Simulation summary

GeSi₃ (P-4m2), Rh dopant on a Si site (RhSi), ordered alloy, 4-fold Si-coordinated 1c site, mean host bond length 2.36 Å by DD-RSH-CAM -> nearest-neighbour distance d_NN of Rh (neighbour: Si), charge +1 2.30 Å, off-centre displacement of the Rh atom at charge +1 0.08 Å, nearest-neighbour distance d_NN of Rh (neighbour: Si), charge 0 2.29 Å, off-centre displacement of the Rh atom at charge 0 0.11 Å, nearest-neighbour distance d_NN of Rh (neighbour: Si), charge -1 2.27 Å, off-centre displacement of the Rh atom at charge -1 0.29 Å